Nb₂C in P3̄m1, #164, boron substituting for carbon, substitution level 1/9
functional: DFT (PBE)
density of states within about 0.4 eV of the Fermi energy: 0.536 states/eV per atom

ZrNbC₂ in R3̄m, #166, titanium substituting for niobium, substitution level 1/7
functional: DFT (PBEsol)
density of states within about 0.4 eV of the Fermi energy: 0.293 states/eV per atom